[optB88-vdW] tetragonal CoCuAl2 [P4/mmm, tetragonal], Cd_Al center, site fraction 1/16 (remark: doubtful: it includes the strain energy of another functional's geometry): substitution energy = 1.42 eV
[r²SCAN] L12 PdAu3 [Pm-3m, cubic], neutral C_i center, 32-atom host supercell: density of states within about 0.4 eV of the Fermi level = 0.294 states/eV per atom
[PBE+D3(BJ)] triclinic Al3In2BN6 [P1, triclinic]: electron effective mass = 0.30 electron masses
[LDA] Cu3Al [Pmmn], (100) surface, 8.3 Å film: work function = 5.08 eV